| compound | space group | system | method | remark | result |
|---|---|---|---|---|---|
| amorphous phase of In-Ga-Zn-O with 2:1:3 cation stoichiometry | - | Zn atom (neighbours O at 1.93, 1.94, 1.98 and 2.43 Å; nearest metal Zn at 2.92 Å; 3.85 Å from the defect) at an O vacancy (charge +2; the missing O was bonded to 3 In and 1 Zn; nearest metals Zn at 2.1 Å, In at 2.2 Å, In at 2.4 Å, In at 2.6 Å and In at 3.5 Å) | DFT (r2SCAN) | not checked against measurements; a learned potential made the glass; includes a lasting rearrangement of the glass; without the cell's charged background, about 0.2 eV higher per unit of positive charge; with the core hole its sign may differ | initial-state Zn 1s binding-energy shift (relative to its element's mean in the defect-free film) 0.48 eV; initial-state Zn 1s binding-energy shift (relative to the same atom without the defect) 0.55 eV |
| alpha-quartz SiO2 | P3221 | S on O's site next to Zr on Si's site, charge +1, spin 1/2, about C1 symmetry, nucleus: O with 2 Si at 1.61 to 1.62 Å, 3.24 Å from the atom with the most spin | hybrid DFT (HSE06) | - | net p spin on the atom (in its PAW sphere) 0.009 electrons |
| monoclinic zirconium oxide | P21/c, No. 14 | sulfur-on-oxygen substitution, charge -1, spin 1/2, on the O site with 3 Zr at a mean 2.09 Å, about C1 symmetry, nucleus: O with 4 Zr at 2.15 to 2.28 Å, 2.15 Å from the atom with the most spin | DD-PBE0 on HSE06 geometries | - | isotropic ¹⁷O hyperfine coupling a 1.62 MHz; axial ¹⁷O hyperfine coupling b (A∥ = a + 2b) -5.81 MHz; quadrupole coupling eQVzz/h of ¹⁷O -0.36 MHz; net spin on the atom (in its Voronoi cell) 0.066 electrons |
| aluminum nitride (AlN) | - | gold-on-aluminum substitution, charge +1, spin 3/2, about C3v symmetry, nucleus: N with 3 Al at 1.89 to 1.91 Å and 1 Au at 2.11 Å, 2.11 Å from the atom with the most spin, mean of 3 alike | DD-PBE0 on HSE06 geometries | - | isotropic ¹⁴N hyperfine coupling a 5.55 MHz; axial ¹⁴N hyperfine coupling b (A∥ = a + 2b) 6.16 MHz; quadrupole coupling eQVzz/h of ¹⁴N 4.31 MHz; net spin on the atom (in its Voronoi cell) 0.460 electrons |
| the reaction Al(N(CH3)2)2(EtCp)* → Al(N(CH3)2)(EtCp)* + N(CH3)2* on Al/Ru-terminated RuAl(110) | - | - | harmonic transition-state theory on optB88-vdW//rev-vdW-DF2 | the same calculation in rev-vdW-DF2 missed its lab check on barriers; an adsorbate's ring lies on the surface, and has nearly left its metal | log10 of the forward rate constant in s⁻¹ (200 °C) 0.8; log10 of the forward rate constant in s⁻¹ (300 °C) 3.1; log10 of the forward rate constant in s⁻¹ (400 °C) 4.7; log10 of the backward rate constant in s⁻¹ (300 °C, per site at unit coverages) 7.0 |
| SiH2Cl2 on GaN(0001) with 0.75 Cl per top Ga atom | - | adsorbed without dissociation, 0.95/nm² | ωB97M-V//r²SCAN+rVV10 | not checked against measurements; the slab has an unscreened polarization field | adsorption energy (negative if bound) -0.34 eV |
| polar orthorhombic (Pca21) Hf0.5Zr0.5O2 with N on 3.12% of the anion sites and F on 3.12% of the anion sites | - | zero stress, single Hf16Zr16O60N2F2 SQS, homogeneous polarization switching via Pbcm, O ions crossing the cation planes | DFT (LDA) | not checked against measurements | switching barrier 148.9 meV per formula unit; energy of the reversed state relative to the start, with the dopants left in place 10.8 meV per formula unit; spontaneous polarization (half the charge switched along c) 66.0 μC/cm² |
| non-crystalline Ga-Zn oxide of metal composition Ga:Zn = 1:5 | - | Ga atom (with a share of the trapped electrons; neighbours O at 1.86, 1.87 and 1.88 Å; nearest metal Ga at 2.51 Å; 1.58 Å from the defect) at an O vacancy (charge 0; the missing O was bonded to 2 Ga and 1 Zn; nearest metals Ga at 1.6 Å, Ga at 1.8 Å, Zn at 2.5 Å, Zn at 3.0 Å and Zn at 3.4 Å) | r²SCAN ΔSCF | not checked against measurements; a learned potential made the glass | core-level Ga 2p binding-energy shift (relative to its element's mean in the defect-free film) -0.48 eV |
| aqueous-phase [Ba(H2O)9]2+ | - | tricapped trigonal prismatic, singlet | B3LYP-D4/C-PCM with no outer waters | - | highest harmonic wavenumber 3852 cm-1 |
| silicon (Si) | - | lithium–tin complex (Li_{i}–Sn_{Si}), charge state +1, C_2v symmetry | PBEsol at r²SCAN's lattice | - | mean distance from Li to 4 Si neighbours (for the defect's Li, 64-site cell, one k-point) 2.461 Å |
| α-beryllia | - | migration of the calcium interstitial, path: the lowest for long-range travel within one plane, charge +2 | DFT (r2SCAN) | depends on the cell's size; not checked against measurements | migration barrier 1.93 eV; migration volume (positive if pressure raises the barrier) 0.0 Å³; slope of the migration barrier with tensile biaxial strain in the (001) plane 211 meV/%; slope of the migration barrier with tensile strain under uniaxial stress along [100] (minimum over orientations) 70 meV/%; slope of the migration barrier with tensile strain under uniaxial stress along [100] (maximum over orientations) 85 meV/% |
| one N2 molecule on free-standing monolayer 1H-MoS2 with two S vacancies, one in each face and as close as they can be | - | - | rev-vdW-DF2 on r²SCAN+rVV10 geometries | r2SCAN+rVV10 missed its lab check on the few such cases measured; the gas bonds to the opening on its way, and may stay there; the molecule can also react with the sheet; partly strain, at r2SCAN+rVV10's lattice constant | energy relative to the free gas (at the transition state for passing through) 0.72 eV; barrier to pass through the sheet from its physisorption well 0.85 eV |
| La2Hf2O7 glass | - | reaction La-O + HF → La-F + H-O of one molecule with one La-O bond, at a representative 2.55 Å La–O bond, with the attacked La coordinated by 8 O, and the leaving O by 1 Hf and 3 La at 90°, 102° and 103° to that bond | r²SCAN+rVV10 | this method missed its lab check on reaction energies; a learned potential made the glass; other bonds change too; the search is unsure in glasses with a metal; the molecule falls apart with no barrier; the attacked bond doesn't fully break | free energy of reaction (each gas at 1 bar, 25 °C) 0.04 eV; free energy of reaction (each gas at 1 bar, 400 °C) 0.62 eV; free energy of reaction (each gas at 1 bar, 900 °C) 1.38 eV |
| oxygen interstitial (O_i) in amorphous Ga-Zn oxide with Ga:Zn = 2:1 | - | at a site where it rests at charge 0 as a peroxide ion, with O bonded to Ga at 1.95 Å, Zn at 2.03 Å, Ga at 2.03 Å, and O bonded to Ga at 1.99 Å, Zn at 2.22 Å, Fermi level at the conduction band minimum, against ½O2 | HISS | a learned potential made the glass; not checked against measurements, and a related check on crystals missed; a single hole may be bound too weakly; one site in one model; a lower form of another sort isn't counted | formation energy (charge -1) -0.12 eV |
| cubic iridium (Ir) | Fm-3m, No. 225 | (13 11 -1) face, unreconstructed (110) vicinal | LDA on rescaled PBEsol geometries | not checked against measurements | surface energy 3.5 J/m² |
| non-crystalline Ga-Zn oxide of metal composition Ga:Zn = 5:1 | - | O atom (neighbours Ga at 1.85 Å (which has 4 O), Ga at 1.87 Å (4 O), Zn at 2.00 Å (4 O)), sample 7, generated by quenching, no defect introduced, smeared by 1 eV, energy axis anchored to the peak position measured for ZnO | r²SCAN with half a core hole | not checked against measurements; a learned potential made the glass | peak cross-section of the O K-edge absorption (1st of 2 peaks) 1.54 Mb; peak cross-section of the O K-edge absorption (2nd of 2 peaks) 0.87 Mb |
| HfO2 | Pca21 | Mg on Hf's site, net spin 0 μB at charge 0 and 1 μB at charge -1 | DFT (r2SCAN) | one charge is never the lowest (negative U); one vibration describes it poorly; from an extrapolated curve; such barriers missed their lab check, and real ones can be far lower | classical capture barrier from the configuration-coordinate curves (electron capture at charge 0) 0.01 eV |
| H_i near the SiO2/Si0.75Ge0.25(110) interface, Si0.75Ge0.25 coherently strained to Si | - | on the a-SiO2 side, 4.3 Å from interface 1, bonds to Si: 1 at charge +1, 1 at charge -1 | TASK | one site in one model; its rebonding leaves an atom further out short of a bond; the same calculation in HSE06 missed its lab check | transition level above valence band of Si0.75Ge0.25 (+1/-1) 0.26 eV |
| zinc-blende SiGe | - | vacancy–phosphorus complex (V_{Si}–P_{Si}), chemically ordered alloy, total spin moment of 1 μ_B in the 0 charge state and 2 μ_B in the -1 charge state | DD-r²SCAN | the spin is unsure; the same atoms are lower as another defect; such values missed their lab check | relaxation energy (charge 0, from the geometry of charge -1) 0.11 eV; Huang Rhys factor (charge 0, from the geometry of charge -1) 8.4; effective phonon energy (charge 0, along the 0/-1 configuration coordinate) 13 meV; relaxation energy (charge -1, from the geometry of charge 0) 0.13 eV; Huang Rhys factor (charge -1, from the geometry of charge 0) 9.2; effective phonon energy (charge -1, along the 0/-1 configuration coordinate) 14 meV |
| CH3 on Al/Ni-terminated NiAl(110) + 1.2 iPr-dad/nm² precoverage | - | 1.64 nm² cell, iPr-dad: 1,4-diisopropyl-1,4-diazabutadiene | r²SCAN+rVV10//rev-vdW-DF2 | the same calculation in rev-vdW-DF2 missed its lab check on clean surfaces | adsorption energy (negative if bound) -1.67 eV |
| rhodium (100) surface, bare before adsorption, with 0.9 × 10¹⁴ Cl atoms/cm² adsorbed | - | reaction Cl(g) → Cl(surface), cell area 1.15 nm² | RPBE//r²SCAN+rVV10 | r2SCAN+rVV10 missed its lab check | mean reaction energy (from zero up to this coverage) -3.14 eV |
| near-interface N_O in an a-HfO2/a-In2O3 stack | - | d_int = 2.3 Å (in a-In2O3, from interface #1) | HISS | one site in one model; shallow levels aren't counted; includes a wider rearrangement of the stack; its depth differs with its charge | stable charge with the Fermi level at the VBM of amorphous In2O3 7 e; stable charge with the Fermi level at the CBM of amorphous In2O3 -1 e |
| amorphous In-Ga-Zn oxide (In:Ga:Zn = 2:3:1) | - | Ga atom (neighbours O at 1.75, 1.78 and 1.83 Å; nearest metal Ga at 3.16 Å; 2.06 Å from the defect) at an O vacancy (charge +2; the missing O was bonded to 2 In and 1 Ga; nearest metals In at 1.7 Å, Ga at 2.1 Å, In at 2.5 Å, Ga at 2.8 Å and Zn at 3.0 Å) | LAK on r²SCAN geometries | such values missed their lab check; a learned potential made the glass; includes a lasting rearrangement of the glass | quadrupole coupling C_Q of ⁷¹Ga 63.2 MHz; field-gradient asymmetry η 0.26 |
| the gas-phase oxidative addition Rh(Me-amd)(CO)2 + SiH2Cl2 → Rh(Me-amd)(SiH2Cl)Cl(CO)2 | - | Me-amd: N,N'-dimethylacetamidinate | transition-state theory with Eckart tunneling on r²SCAN-D4//ωB97X-D3(BJ) | the same calculation in ωB97M-V missed its lab check on rates; a lower saddle may exist; may be far slower at low pressure | log10 of the rate constant in cm³ molecule⁻¹ s⁻¹ (100 °C, high-pressure limit) -25.3; log10 of the rate constant in cm³ molecule⁻¹ s⁻¹ (200 °C, high-pressure limit) -23.2; log10 of the rate constant in cm³ molecule⁻¹ s⁻¹ (300 °C, high-pressure limit) -21.9; log10 of the rate constant in cm³ molecule⁻¹ s⁻¹ (400 °C, high-pressure limit) -20.9 |